DFT results

- clean Si(100)-p(2×2) (buckled dimers) + 3.4 HCl/nm², recoil ejection of Cl from the surface, primary knock-on atom Cl in the topmost position, 1 Cl–Si bond to the slab, directed along the normal toward vacuum, 1.18 nm² cell, 0 K: r2SCAN (remark: Bader's method divides the host's own bonds unreliably) mean Bader charge of the Si bonded to it (before the kick) 0.63 e
- (2×1)-reconstructed Si0.5Ge0.5(100) surface with one H bonded to each dimer atom and 4.9 HF per nm² added afterward, recoil ejection of F from the surface, primary knock-on atom F in the topmost position, 1 F–Si bond to the slab, directed along the normal toward vacuum, 1.22 nm² cell, 0 K: r2SCAN (remark: Bader's method divides the host's own bonds unreliably) mean Bader charge of the Si bonded to it (before the kick) 2.45 e